With r²SCAN, we obtain for Y3Mg3PdGe2 in #189 an Y 4d partial density of states at the Fermi level per eV per Y atom of 0.45, a Pd 4d partial density of states at the Fermi level per eV per Pd atom of 0.063, a Ge 4s partial density of states at the Fermi level per eV per Ge atom of 0.003 and a Ge 4p partial density of states at the Fermi level per eV per Ge atom of 0.16.
With r²SCAN, we obtain for Ti2CrPd9 in #123 an average QTAIM atomic volume of Ti of 9.5 Å³, an average QTAIM atomic volume of Cr of 11.2 Å³ and an average QTAIM atomic volume of Pd of 16.4 Å³.